DFT results

| crystal | space group | functional | Re(ε) at 633 nm | imaginary dielectric function ε2(633 nm) |
|---|---|---|---|---|
| ordered Mg0.5Zn0.5Pt2Ga | R-3m, no. 166 | r2SCAN | -7.0 | 8.1 |
| Sr3Ca12Zn | P4/mmm | r2SCAN | -9.3 | 4.7 |
| LaYAs2 | R-3m | r²SCAN+rVV10 | 8.1 | 9.4 |
| Ag3O | P21/m, no. 11 | r2SCAN | 4.7 | 8.9 |
| Sc3In2Te6 | C2/m, no. 12 | r²SCAN+rVV10 | 16 | 9.3 |
| Fe2IrPt | P4/mmm, no. 123 | r2SCAN | 6.3 | 41 |
| Ba3Mg9Ag2 | Immm, no. 71 | r2SCAN | -12 | 10 |
| TiNiPd3 | C2/m, no. 12 | r2SCAN | 3.3 | 33 |